First-principles data

When the N_O defect in amorphous InGaZnO4 with a low mass density of 5.24 g cm⁻³ (at an O site originally bonded to Zn at 1.86 Å, Zn at 1.89 Å, In at 2.05 Å, Fermi level at the conduction band minimum, against ½N2 and ½O2) is calculated with DD-PBE0 (remark: a learned potential made the glass; not checked against measurements, and a related check on crystals missed; a single hole may be bound too weakly; one site in one model), the formation energy of the defect in the 0 charge state is 4.35 eV. We ran r²SCAN on substitutional N on the O site in amorphous In-Ga-O (In:Ga = 1:1) (at an O site originally bonded to Ga at 1.84 Å, Ga at 1.84 Å, In at 2.18 Å, Fermi level at the conduction band minimum, against ½N2 and ½O2) (remark: a learned potential made the glass; not checked against measurements, and a related check on crystals missed; a single hole may be bound too weakly; one site in one model) and found that its formation energy of the defect in the 0 charge state is 4.46 eV. We ran HSE06 on an O vacancy near the interface of Al2O3 on 4H-SiC(0001) (4.8 Å into the amorphous Al2O3 from interface 1, the Si face, (0001), of 4H-SiC against Al2O3, at a site bonded to 4 Al, Fermi level at the VBM of 4H-SiC, against O2 molecules) (remark: one site in one model; a lower structure may be missing; not checked against measurements) and found that its formation energy, charge state +2 is 3.36 eV. When near-interfacial oxygen vacancy in the Al2O3/Al0.25Ga0.75N(0001) system (2.7 Å into the amorphous Al2O3 from interface 1, the Ga face, (0001), of Al0.25Ga0.75N against Al2O3, at a site bonded to 4 Al, Fermi level at the VBM of Al0.25Ga0.75N, against O2 molecules) is calculated with HSE06 (remark: one site in one model; not checked against measurements), the formation energy, charge state +1 is 3.01 eV. When CH3CH(CH2)NCHCNC on δ-Ni2Si(100), Ni-terminated, in the b < a < c axis setting is calculated with optB88-vdW//rev-vdW-DF2 (remark: the same calculation in rev-vdW-DF2 missed its lab check), the formation energy relative to CH4(g), NH3(g) and H2(g) is 7.65 eV. When adsorbed cyclo[CCCHCHCHCH] on the Si-terminated tetragonal WSi2(112) surface is calculated with rev-vdW-DF2 (remark: this method missed its lab check), the energy of formation from CH4(g) and H2(g) is 6.39 eV. We ran RPBE//rev-vdW-DF2 on PF* on Pt(111) (remark: the same calculation in rev-vdW-DF2 missed its lab check) and found that its formation energy relative to HF(g), PH3(g) and H2(g) is -2.03 eV. We ran optB88-vdW//rev-vdW-DF2 on Mo(N(CH3)2)3 adsorbed on Si-terminated tetragonal MoSi2(112) (remark: the same calculation in rev-vdW-DF2 missed its lab check) and found that its formation energy w.r.t. Mo(s) + CH4(g) + NH3(g) + H2(g) is 2.77 eV. We ran optB88-vdW//rev-vdW-DF2 on Rh(CO)2* on Rh(111) (remark: the same calculation in rev-vdW-DF2 missed its lab check) and found that its formation energy w.r.t. Rh(s) + CH4(g) + H2O(g) + H2(g) is 2.41 eV. We ran rev-vdW-DF2 on CH3O(ads) on RhAl(110) with Al/Rh termination (remark: this method missed its lab check) and found that its formation energy relative to CH4(g), H2O(g) and H2(g) is 0.26 eV. When Co(cyclo[C(CHCH3)CHCHCHCH]) adsorbed on Co(0001) is calculated with optB88-vdW//rev-vdW-DF2 (remark: the same calculation in rev-vdW-DF2 missed its lab check), the formation energy referenced to solid Co and gas-phase CH4 and H2 is 6.85 eV. We ran HSE06 on an O vacancy in amorphous In-Ga oxide (In:Ga = 2:1) (mean over 5 sites with 1 In + 2 Ga around the O site, Fermi level at the conduction band minimum, against ½O2) (remark: a learned potential made the glass; not checked against measurements; some of its traps are shallow in r2SCAN, and may ionise in a larger cell) and found that its formation energy of the defect in the 0 charge state is 3.85 eV.